First-principles data

## Hg7 Se2 Te5 [No. 160]
PET-MAD-S 1.6 (machine-learned potential) results
elastic constant C44: 9.01 GPa
Poisson's ratio (Hill average): 0.376
longitudinal speed of sound in a polycrystal: 2.658 km/s
transverse speed of sound in a polycrystal: 1.185 km/s
elastic Debye temperature: 123.0 K

## Bi4 Ir4 S1 Se3 [No. 146]
GGA-PBEsol results
remark: without LO-TO splitting
top optical phonon: 301 cm⁻¹

## As1 Ga1 In1 N1 [No. 31]
PET-OMAD-S (machine-learned potential) results
shear modulus (Hill average): 45.30 GPa
Young's modulus (Hill average): 116.4 GPa
highest zone-centre vibration of the computed cell: 550.0 cm⁻¹
Poisson's ratio (Hill average): 0.285
Vickers hardness (empirical estimate): 6.840 GPa
longitudinal speed of sound in a polycrystal: 4.973 km/s

## Br2 O1 Sr2 [No. 72]
DFT-LDA results
calculated band gap: 3.16 eV

## C1 Hf1 Si1 Sn1 [No. 156], with the lattice vectors of GeSiCSn
GGA-PBEsol results
lowest optical phonon at the zone centre (negative if imaginary): 93.37 cm⁻¹

## Pd1 Pt1 Ta2 [No. 65]
GGA-PBEsol results
resistivity at 300 K: 12.4 μΩ cm

## Cl6 K1 Mg1 Rh1 [No. 149]
N12-SX results
calculated smallest direct gap: 3.745 eV

## Ag1 Hg3 [No. 65]
GGA-PBEsol results
volume: 21.0 Å³ per atom

## Al3 Sn1 Ta2 [No. 69]
r2SCAN meta-GGA results
density of states within about 0.2 eV of the Fermi level: 0.287 states/eV per atom

## Cd1 Hg1 S1 Se1 [No. 25]
GGA-PBEsol results
remark: without LO-TO splitting
top optical phonon: 251 cm⁻¹

## Ga1 Li1 Te2 [No. 156]
HSE06 hybrid DFT results
calculated smallest direct gap: 0.979 eV
experiment: Ga1 Li1 Te2 (chalcopyrite, I-42d): band gap = 2.31 eV

## Ba1 Ga2 Se2 Te2 [No. 66]
r²SCAN+SOC results
volume: 33.1 Å³ per atom

## Al1 As1 Ni1 [No. 216]
PET-OMat-S (machine-learned potential) results
longitudinal speed of sound in a polycrystal: 5.200 km/s
transverse speed of sound in a polycrystal: 2.314 km/s
elastic Debye temperature: 313.6 K

## I5 In2 K3 [No. 12]
PET-MAD-S 1.6 (machine-learned potential) results
volume: 43.7 Å³ per atom

## V4GaSnC2 [P-6m2]
r²SCAN+SOC results
density of states within about 0.2 eV of the Fermi level: 0.608 states/eV per atom

## Cu1 O2 Sn1 [No. 194]
GGA-PBEsol results
elastic constant C13: 95.51 GPa
elastic constant C33: 355.7 GPa
elastic constant C44: 34.66 GPa
Poisson's ratio (Hill average): 0.367
longitudinal speed of sound in a polycrystal: 5.298 km/s
transverse speed of sound in a polycrystal: 2.428 km/s

## Cd1 O2 Se2 Sr2 Zn1 [No. 8], with the lattice vectors of Sr2ZnCdO2Te2
r2SCAN meta-GGA results
remark: without LO-TO splitting
top optical phonon: 469 cm⁻¹

## Ba1 Ca2 Zn1 [No. 123]
HISS+SOC results
density of states within about 0.2 eV of the Fermi level: 0.852 states/eV per atom
mean Fermi velocity: 3.650 10⁵ m/s

## Br1 C4 I1 K2 N4 [No. 12]
AM05 results
remark: doubtful: the cell and its end members may not have kept one structure
energy of mixing from KC2N2I and KC2N2Br in the C2/m structure: 0.684 meV/atom

## Nb5Cu [P4/mmm]
r²SCAN+SOC results
density of states within about 0.2 eV of the Fermi level: 0.981 states/eV per atom

## Ba2 Bi1 O6 [No. 225]
GGA-PBEsol results
remark: doubtful: a missing or small moment may come from starting with too little spin, or none
density of states within about 0.2 eV of the Fermi level: 1.348 states/eV per atom

## Br1 Cs1 H1 Rb1 [No. 160]
r2SCAN meta-GGA results
lattice constant a: 4.706 Å
lattice constant c: 23.49 Å
density: 3.309 g/cm³
mean distance to the nearest neighbour: 3.251 Å
mean distance from Br to its 6 nearest neighbours: 3.502 Å

## Hf1 O8 Si2 Sn1 [No. 65]
HSE06 hybrid DFT results
calculated band gap: 4.73 eV

## Ge4Te3Se [R3m]
PET-OMAD-S (machine-learned potential) results
volume: 25.5 Å³ per atom